Computed values

Formula, Symmetry, Theory, net magnetic moment μ [Bohr magnetons per atom]
B3 Cd4 O10 Y1, Cm, hybrid DFT (HSE06), 0.0